When IrAs (P63/mmc, no. 194) is calculated with DFT (PBE), the calculated VBM–CBM gap is 0.00 eV.

We ran r2SCAN meta-GGA on the (102) surface of Li3Te2 (P4/nmm) and found that its surface energy per unit area is 0.20 J/m2.